Calculated properties

crystal & space group & functional & result \\
\hline
Ag$_{3}$Au & I4/mmm & r2SCAN meta-GGA & average net Bader charge per Ag atom 0.12 e; average net Bader charge per Au atom -0.36 e \\
SrCu$_{2}$InS$_{4}$ & I$\bar{4}$2m & r2SCAN meta-GGA & average net Bader charge per Sr atom 1.56 e; average net Bader charge per Cu atom 0.60 e; average net Bader charge per In atom 1.33 e; average net Bader charge per S atom -1.02 e \\
Ba2LaAg3O6 & P4/mmm & r2SCAN meta-GGA & average net Bader charge per Ag atom 0.68 e; average net Bader charge per Ba atom 1.57 e; average net Bader charge per La atom 2.13 e; average net Bader charge per O atom -1.22 e \\
Rb$_{2}$KInH$_{6}$ & Fm$\bar{3}$m & r2SCAN meta-GGA & average net Bader charge per Rb atom 0.82 e; average net Bader charge per K atom 0.76 e; average net Bader charge per In atom 1.23 e; average net Bader charge per H atom -0.60 e \\
fcc Kr & Fm-3m & r2SCAN+rVV10 & average net Bader charge per Kr atom 0.00 e \\
zirconium triiodide (ZrI$_{3}$) & P6$_{3}$/mcm & r2SCAN+rVV10 & average net Bader charge per Zr atom 1.68 e; average net Bader charge per I atom -0.56 e \\
C$_{36}$H$_{20}$F$_{4}$N$_{10}$O$_{8}$ & P$\bar{1}$ & r2SCAN+rVV10 & average net Bader charge per C atom 0.28 e; average net Bader charge per H atom 0.14 e; average net Bader charge per O atom -0.48 e; average net Bader charge per N atom -0.66 e; average net Bader charge per F atom -0.67 e \\
Cs2TiBr6 & Fm-3m & r2SCAN+rVV10 & average net Bader charge per Cs atom 0.85 e; average net Bader charge per Ti atom 1.96 e; average net Bader charge per Br atom -0.61 e \\
CsRbMgPb & Ama2 & r2SCAN meta-GGA & average net Bader charge per Cs atom 0.64 e; average net Bader charge per Rb atom 0.70 e; average net Bader charge per Mg atom 0.97 e; average net Bader charge per Pb atom -2.31 e \\
ErCu4Al8 & I4/mmm, tetragonal & r2SCAN meta-GGA & average net Bader charge per Er atom 1.39 e; average net Bader charge per Cu atom -1.52 e; average net Bader charge per Al atom 0.58 e \\
Na2HfSeS2 & C2/m & r2SCAN meta-GGA & average net Bader charge per Na atom 0.86 e; average net Bader charge per Hf atom 2.25 e; average net Bader charge per Se atom -1.31 e; average net Bader charge per S atom -1.33 e \\
CuSe$_{2}$Br & P2$_{1}$/c & r2SCAN+rVV10 & average net Bader charge per Cu atom 0.51 e; average net Bader charge per Se atom 0.01 e; average net Bader charge per Br atom -0.54 e \\
Pt2AgSi4 & R-3m & r2SCAN meta-GGA & average net Bader charge per Pt atom -1.96 e; average net Bader charge per Ag atom 0.04 e; average net Bader charge per Si atom 0.97 e \\
La2YSnC & P4/mmm & r2SCAN meta-GGA & average net Bader charge per La atom 1.35 e; average net Bader charge per Y atom 1.55 e; average net Bader charge per Sn atom -2.09 e; average net Bader charge per C atom -2.16 e \\
RbAgPuCl$_{6}$ & P$\bar{3}$1c & r2SCAN+U & average net Bader charge per Rb atom 0.90 e; average net Bader charge per Ag atom 0.65 e; average net Bader charge per Pu atom 2.31 e; average net Bader charge per Cl atom -0.64 e \\
Na2YHgF8 & P-1 & r2SCAN meta-GGA & average net Bader charge per Na atom 0.91 e; average net Bader charge per Y atom 2.41 e; average net Bader charge per Hg atom 1.62 e; average net Bader charge per F atom -0.73 e \\